When a neutral Au-on-Ag antisite in AuAg2Sn (P4/mmm) (32-atom cell, from the pure elements) is calculated with PBEsol, the defect formation enthalpy ΔHf is 0.0 eV.
We ran MACE-MPA-0 (machine-learned potential) on a neutral C interstitial defect in LaRu (P63/mmc) (32-atom cell, chemical potentials of the pure elements) and found that its defect formation enthalpy ΔHf is 0.4 eV.
When a neutral O monovacancy (6-fold site) in Na4NpO5 (I4/m) (30-atom cell, chemical potentials of the pure elements) is calculated with r2SCAN (remark: doubtful: it includes the strain energy of another functional's geometry), the defect formation enthalpy ΔHf is 5.1 eV.
We ran PBEsol on neutral antisite Pt on the Si sublattice (site 3 of 3) in Y2Ir3PtSi4 (P-4m2) (30-atom cell, chemical potentials of the pure elements) and found that its defect formation enthalpy ΔHf is 2.2 eV.
When a neutral Co monovacancy (site 1 of 2) in RuCo2CuAl4 (P4/mmm) (32-atom cell, chemical potentials of the pure elements) is calculated with r2SCAN, the defect formation enthalpy ΔHf is 0.8 eV.
We ran HSE06 on a neutral Br monovacancy in a sheet of Cu2SnBr6 (36-atom cell, chemical potentials of the pure elements) (remark: doubtful: it includes the strain energy of another functional's geometry) and found that its defect formation enthalpy ΔHf is 1.5 eV.
We ran PET-OMat-S (machine-learned potential) on a neutral Xe interstitial defect in Mg2TiGa (P4/mmm) (32-atom cell, chemical potentials of the pure elements) and found that its defect formation enthalpy ΔHf is 7.5 eV.
We ran r2SCAN on a neutral N monovacancy in ditungsten nitride (W2N) (P63/mmc) (24-atom supercell, W-rich conditions) and found that its defect formation enthalpy ΔHf is 2.7 eV.
We ran r2SCAN+D3(BJ) on a neutral H interstitial in AgBiW2O8 (C2/m) (24-atom cell, from the pure elements) (remark: doubtful: it includes the strain energy of another functional's geometry) and found that its defect formation enthalpy ΔHf is 0.5 eV.
We ran r2SCAN+D3(BJ) on a neutral Cu interstitial defect in ordered GaTe0.375Se0.625 (Pm) (32-atom cell, chemical potentials of the pure elements) (remark: doubtful) and found that its defect formation enthalpy ΔHf is 1.9 eV.
When a neutral Ga-on-As antisite in Pt5GaAs (P4/mmm) (28-atom cell, from the pure elements) is calculated with PBEsol, the defect formation enthalpy ΔHf is -0.5 eV.
When a neutral Mo monovacancy (site 1 of 3) in Mo4NiCuAl10 (Pmmm) (32-atom cell, chemical potentials of the pure elements) is calculated with PBEsol, the defect formation enthalpy ΔHf is 1.7 eV.
We ran MS-PBEl on a neutral Sn-on-Pd antisite (site 1 of 3) in Pd5Sn (Cmmm) (36-atom cell, Pd-rich) (remark: doubtful: it includes the strain energy of another functional's geometry) and found that its defect formation enthalpy ΔHf is 1.6 eV.
When a neutral H interstitial in TiNb3C2N2 (R3m) (32-atom cell, from the pure elements) is calculated with r2SCAN+SOC, the defect formation enthalpy ΔHf is 1.7 eV.
When neutral antisite Mg on the Zn sublattice (site 2 of 3) in ordered Mg0.5Zn0.5Se (Cm) (24-atom cell, chemical potentials of the pure elements) is calculated with PET-OMat-S (machine-learned potential), the defect formation enthalpy ΔHf is -1.1 eV.
When a neutral Mn vacancy in MnRh4AuGa2 (P4/mmm) (32-atom cell, from the pure elements) is calculated with PBEsol, the defect formation enthalpy ΔHf is 2.2 eV.
We ran r2SCAN on a neutral Al-on-As antisite (site 6 of 6) in GaAl2As3 (Pm) (24-atom cell, from the pure elements) (remark: doubtful) and found that its defect formation enthalpy ΔHf is 3.5 eV.
When a neutral Sn monovacancy (site 1 of 4) in ordered Sn0.5Ge0.0625Si0.4375 (P-4) (32-atom cell, chemical potentials of the pure elements) is calculated with PBEsol, the defect formation enthalpy ΔHf is 3.0 eV.
We ran MS-B86bl on a neutral In monovacancy in ordered In0.8Ga0.2As (I-4) (40-atom cell, chemical potentials of the pure elements) (remark: doubtful: it includes the strain energy of another functional's geometry) and found that its defect formation enthalpy ΔHf is 3.3 eV.
When a neutral Sc-on-Y antisite (site 2 of 4) in Y4ScSe7 (Cm) (36-atom cell, from the pure elements) is calculated with PBEsol, the defect formation enthalpy ΔHf is 0.4 eV.
When a neutral Te-on-Ti antisite in TiMoSe3Te (P3m1) (24-atom cell, from the pure elements) is calculated with SOGGA11 (remark: doubtful: it includes the strain energy of another functional's geometry), the defect formation enthalpy ΔHf is 4.4 eV.
When a neutral Se-on-Pb antisite (next to 5 S and 1 Se) in Pb2SSe (P4/nmm) (32-atom cell, from the pure elements) is calculated with LAK, the defect formation enthalpy ΔHf is 3.3 eV.
We ran AM05 on a neutral Sb monovacancy in ordered CsLi2As0.5Sb0.5 (Pmm2) (32-atom cell, chemical potentials of the pure elements) (remark: doubtful: it includes the strain energy of another functional's geometry) and found that its defect formation enthalpy ΔHf is 3.4 eV.
When neutral antisite S on the Mo sublattice (next to 4 S and 2 Se) in MoVS2Se2 (Pm) (24-atom cell, chemical potentials of the pure elements) is calculated with r2SCAN+D3(BJ), the defect formation enthalpy ΔHf is 5.8 eV.
We ran vdW-DF3-opt2 on a neutral Ga interstitial in GaAlAs2 (Pm) (48-atom cell, from the pure elements) (remark: doubtful: it includes the strain energy of another functional's geometry) and found that its defect formation enthalpy ΔHf is 2.8 eV.
We ran r2SCAN on a neutral As monovacancy (site 5 of 5) in In5AlAs5Sb (P3m1) (36-atom cell, chemical potentials of the pure elements) (remark: doubtful) and found that its defect formation enthalpy ΔHf is 3.0 eV.
When a neutral Lu-on-Y antisite in La2YLuO6 (P21/c) (40-atom cell, from the pure elements) is calculated with PBEsol, the defect formation enthalpy ΔHf is 0.0 eV.
When a neutral V interstitial in ScVP2O8 (C2/m) (36-atom cell, from the pure elements) is calculated with vdW-DF2 (remark: doubtful: it includes the strain energy of another functional's geometry), the defect formation enthalpy ΔHf is 1.8 eV.
We ran HSE06 on a neutral N monovacancy (next to 3 Hf and 3 Nb) in HfNbN2 (P-6m2) (48-atom cell, chemical potentials of the pure elements) (remark: doubtful: it includes the strain energy of another functional's geometry) and found that its defect formation enthalpy ΔHf is 3.1 eV.
We ran PBEsol on a neutral Sr monovacancy in SrIrZnGa (R3m) (32-atom cell, chemical potentials of the pure elements) and found that its defect formation enthalpy ΔHf is 2.9 eV.
When a neutral N interstitial in Ag2Cu7 (C2/m) (27-atom cell, Ag-rich) is calculated with WC (remark: doubtful: it includes the strain energy of another functional's geometry), the defect formation enthalpy ΔHf is 1.1 eV.
We ran PET-OMat-S (machine-learned potential) on neutral antisite Ru on the Co sublattice in MgRuCoSi (F-43m) (32-atom cell, chemical potentials of the pure elements) and found that its defect formation enthalpy ΔHf is 0.1 eV.